Computed values

r2SCAN+D3(BJ)-ATM predicts that W₂GaAlSc₂O₁₂ (P-3) has a calculated band-gap energy of 2.70 eV.